When Cs2RbTlPd2S4 (Cm) (+2.25% shear strain between [001] and [010]) is calculated with PBEsol, the lowest q = 0 optical phonon frequency ν_opt (minus sign if imaginary) is 32.93 cm⁻¹.

When β-KrF₂ (#136) (at 0.5 GPa) is calculated with rVV10, the lowest q = 0 optical phonon frequency ν_opt (minus sign if imaginary) is 43.66 cm⁻¹.

We ran r²SCAN on AlB₃SbAs₃ (#6) and found that its lowest q = 0 optical phonon frequency ν_opt (minus sign if imaginary) is 84.92 cm⁻¹.

When GeZr₂S₃Se₃ (#156) (+1.5% biaxial strain in the (10-10) plane) is calculated with rVV10, the lowest q = 0 optical phonon frequency ν_opt (minus sign if imaginary) is 18.43 cm⁻¹.

We ran PBEsol on Li₄SrSb₂ (lithium strontium antimonide) (#166) (+4.5% shear strain between [1-100] and [0001]) and found that its lowest q = 0 optical phonon frequency ν_opt (minus sign if imaginary) is 64.63 cm⁻¹.

When NiAs-type MgS is calculated with r²SCAN, the lowest q = 0 optical phonon frequency ν_opt (minus sign if imaginary) is 168.7 cm⁻¹, the Tr(κL)/3 at 300 K is 9.672 W/m·K, the basal-plane (⊥ c) lattice thermal conductivity at T = 300 K is 9.216 W/m·K, the κL along the c axis at 300 K is 10.58 W/m·K and the mean phonon thermal conductivity κph at 300 K, excluding phonon-isotope scattering is 10.17 W/m·K.

When NaBO₂ (#36) (+3% uniaxial strain along [010]) is calculated with PBEsol, the lowest q = 0 optical phonon frequency ν_opt (minus sign if imaginary) is 63.37 cm⁻¹.

We ran PET-OMAD-S (machine-learned potential) on ScW₂B₄ (scandium tungsten boride) (#71) and found that its lowest q = 0 optical phonon frequency ν_opt (minus sign if imaginary) is 120.6 cm⁻¹.

We ran PBEsol on SrZrSi₂O₇ (#5) (-1% biaxial strain in the (001) plane) and found that its lowest q = 0 optical phonon frequency ν_opt (minus sign if imaginary) is 58.53 cm⁻¹, its mean high-frequency relative permittivity is 3.436 and its mean long-wavelength refractive index is 1.854.

When LiMgH₃ (lithium magnesium hydride) (#161) (+0.75% shear strain between [11-20] and [1-100]) is calculated with PBEsol, the lowest q = 0 optical phonon frequency ν_opt (minus sign if imaginary) is 199.2 cm⁻¹, the mean high-frequency relative permittivity is 4.184 and the mean long-wavelength refractive index is 2.045.

When BeCdZn₂S₄ (beryllium cadmium zinc sulfide) (#121) is calculated with PET-OMat-S (machine-learned potential), the lowest q = 0 optical phonon frequency ν_opt (minus sign if imaginary) is 79.75 cm⁻¹.

We ran LDA on Pb₂CdI₆ (lead cadmium iodide) (#162) (-0.75% biaxial strain in the (0001) plane) and found that its lowest q = 0 optical phonon frequency ν_opt (minus sign if imaginary) is 21.72 cm⁻¹.

When SrNiSi (strontium nickel silicide) (#129) (-0.5% biaxial strain in the (001) plane) is calculated with CHGNet 0.3.0 (machine-learned potential) (remark: doubtful: it relaxed to a cell whose proportions differ from the given one's by over 8%), the lowest q = 0 optical phonon frequency ν_opt (minus sign if imaginary) is -62.44 cm⁻¹.

We ran PBEsol on Zr2Ir3Cd2 (R-3m) and found that its lowest q = 0 optical phonon frequency ν_opt (minus sign if imaginary) is 70.51 cm⁻¹.

When the Ta-Pd compound TaPd₂ (#71) (-1.5% biaxial strain in the (100) plane) is calculated with SevenNet-l3i5 (machine-learned potential), the lowest q = 0 optical phonon frequency ν_opt (minus sign if imaginary) is 98.24 cm⁻¹.

We ran LDA on MgZr3C (Pm-3m) and found that its lowest q = 0 optical phonon frequency ν_opt (minus sign if imaginary) is 173.9 cm⁻¹.

When YSc₅WO₁₂ (yttrium scandium tungsten oxide) (#1) (+2% biaxial strain in the (001) plane) is calculated with r²SCAN, the lowest q = 0 optical phonon frequency ν_opt (minus sign if imaginary) is 112.7 cm⁻¹, the mean high-frequency relative permittivity is 4.698 and the mean long-wavelength refractive index is 2.167.

We ran PET-OMAD-S (machine-learned potential) on HfZrBi (I4/mmm) and found that its lowest q = 0 optical phonon frequency ν_opt (minus sign if imaginary) is 52.11 cm⁻¹.

When InAlBP3 (Cm) is calculated with PET-MAD-S 1.6 (machine-learned potential), the lowest q = 0 optical phonon frequency ν_opt (minus sign if imaginary) is 104.4 cm⁻¹, the Tr(κL)/3 at 300 K is 26.32 W/m·K and the mean phonon thermal conductivity κph at 300 K, excluding phonon-isotope scattering is 26.48 W/m·K.

When NaLaSSe (#160) is calculated with PBEsol, the lowest q = 0 optical phonon frequency ν_opt (minus sign if imaginary) is 108.6 cm⁻¹, the mean high-frequency relative permittivity is 5.743, the Tr(κL)/3 at 300 K is 2.580 W/m·K, the basal-plane (⊥ c) lattice thermal conductivity at T = 300 K is 3.313 W/m·K, the κL along the c axis at 300 K is 1.114 W/m·K and the mean phonon thermal conductivity κph at 300 K, excluding phonon-isotope scattering is 2.598 W/m·K.

We ran r²SCAN on BaAuO₂ (barium gold oxide) (#194) and found that its lowest q = 0 optical phonon frequency ν_opt (minus sign if imaginary) is 25.08 cm⁻¹.

When the Ti-Ir compound TiIr₃ (#221) (on the lattice of TiNi3) is calculated with SevenNet-0 (machine-learned potential), the lowest q = 0 optical phonon frequency ν_opt (minus sign if imaginary) is 115.2 cm⁻¹.

When TiNbC (titanium niobium carbide) (#109) is calculated with PBEsol, the lowest q = 0 optical phonon frequency ν_opt (minus sign if imaginary) is 183.0 cm⁻¹, the basal-plane resistivity due to electron-phonon scattering at 300 K is 33.35 micro-ohm cm, the phonon contribution to the c-axis resistivity at 300 K is 39.69 micro-ohm cm, the λe-ph is 0.417 and the conduction-electron mean free path at 300 K is 3.917 nm.

When InGaAl₂N₄ (indium gallium aluminum nitride) (#82) is calculated with PBEsol, the lowest q = 0 optical phonon frequency ν_opt (minus sign if imaginary) is 175.1 cm⁻¹.

We ran HSE06 on Cu₂Ga₂Se₃Te (#5) (+3.6% shear strain between [100] and [010]) and found that its lowest q = 0 optical phonon frequency ν_opt (minus sign if imaginary) is 61.21 cm⁻¹.

When Co3Ge2 (R-3m) is calculated with MACE-MPA-0 (machine-learned potential), the lowest q = 0 optical phonon frequency ν_opt (minus sign if imaginary) is 93.70 cm⁻¹.

We ran LDA on CuCd₂GaTe₄ (copper cadmium gallium telluride) (#82) and found that its lowest q = 0 optical phonon frequency ν_opt (minus sign if imaginary) is 41.62 cm⁻¹.

We ran r²SCAN on the Hf-Ni-Ga compound Hf₂NiGa₃ (#166) and found that its lowest q = 0 optical phonon frequency ν_opt (minus sign if imaginary) is 94.33 cm⁻¹.

When the Ru-Cu-Al compound Ru₂CuAl₃ (#65) (at 5 GPa) is calculated with r²SCAN, the lowest q = 0 optical phonon frequency ν_opt (minus sign if imaginary) is 146.6 cm⁻¹.

When NaBeP (sodium beryllium phosphide) (#187) is calculated with PBEsol, the lowest q = 0 optical phonon frequency ν_opt (minus sign if imaginary) is 147.8 cm⁻¹, the mean high-frequency relative permittivity is 7.127 and the mean long-wavelength refractive index is 2.670.

We ran r²SCAN on BaRuAs (barium ruthenium arsenide) (#129) (on the lattice of BaRuP) and found that its lowest q = 0 optical phonon frequency ν_opt (minus sign if imaginary) is 62.53 cm⁻¹.

We ran HSE06+D3 on AuI (gold iodide) (#164) and found that its lowest q = 0 optical phonon frequency ν_opt (minus sign if imaginary) is -42.67 cm⁻¹.